First-principles data

tetragonal TaO$_{2}$ (100) grown on orthorhombic PtO$_{2}$ (100); r²SCAN+rVV10 (remark: this method failed a lab check: work of separation); ideal work of separation (W$_{sep}$): 3.31 J m-2